- SnGeSiN4 (Pm, #6): GGA-PBEsol lattice constant a 8.008 Å, lattice constant b 3.127 Å, lattice constant c 8.047 Å
- zinc-blende ZnS (F-43m, #216): GGA-PBE lattice constant a 5.440 Å [observed: a = 5.409 Å (sphalerite, 298 K)]
- Sn3Ge5 (P3m1), In substituting for Sn (site 1 of 3), 1 in 12: GGA-PBEsol lattice constant a 4.236 Å, lattice constant c 13.93 Å, mean distance from the doped site to its 4 nearest neighbours 2.594 Å, change in volume per atom -0.249 %
- orthorhombic CaCl2 (Pnnm, #58), Cl-site S, S doping level: 25%: GGA-PBEsol lattice constant a 5.910 Å, lattice constant b 6.529 Å, lattice constant c 4.146 Å, mean distance from the doped site to its 3 nearest neighbours 2.783 Å, change in volume per atom -2.687 %